DFT results

Formula; Space group; Case; Functional; Result
trigonal Pt5Se6Te4; P3m1; substitutional S on the Se site (site 4 of 6), 1 in 18; rev-vdW-DF2; density of states within about 0.4 eV of the Fermi energy 0.319 states/eV per atom
monoclinic CuNi2Te6; C2/m; -; LDA; density of states within about 0.4 eV of the Fermi energy 0.575 states/eV per atom
Cu2NiIn; Cmcm; -; PBEsol; "density of states within about 0.4 eV of the Fermi energy 0.434 states/eV per atom; formation energy referenced to the P63/mmc phases of Cu3In and Ni3In -16.08 meV atom⁻¹"
trigonal CrW4VN6; P3m1; substitutional Cu on the Cr site, 1 in 4; PBEsol; "density of states within about 0.4 eV of the Fermi energy 0.486 states/eV per atom; spin polarisation of the electronic states near the Fermi level 1.39 %; total magnetic moment per cell 2.2 Bohr magnetons; maximum local spin moment 0.602 Bohr magnetons"
W; Pm-3n; Ag substituting for W (14-fold site), 6.25% Ag; optB86b-vdW; density of states within about 0.4 eV of the Fermi energy 0.533 states/eV per atom
tetragonal Co2FeW; P4/mmm; substitutional Zn on the Fe site, 1 in 8; MS-PBEl; density of states within about 0.4 eV of the Fermi energy 0.651 states/eV per atom
orthorhombic W3TaSe6Te2; Pmm2; substitutional Fe on the W site (site 2 of 3), 1 in 6; LDA; "density of states within about 0.4 eV of the Fermi energy 0.441 states/eV per atom; spin polarisation of the electronic states near the Fermi level 22.90 %; total magnetic moment per cell 1.835 Bohr magnetons; maximum local spin moment 1.867 Bohr magnetons"
BaNi4O8; R-3m; -; PBEsol+SOC; "density of states within about 0.4 eV of the Fermi energy 0.609 states/eV per atom; maximum local spin moment 1.069 Bohr magnetons; magnitude of the largest atomic orbital magnetic moment 0.081 Bohr magnetons"